Computed values

We ran PBE0-D3(BJ)//ωB97X-D3(BJ) on the dissociative (e,2e) reaction of gas-phase SiHFI leading to neutral SiFI and the H⁺ ion (remark: not checked against measurements) and found that its reaction threshold energy from thermochemistry at 0 K is 15.65 eV.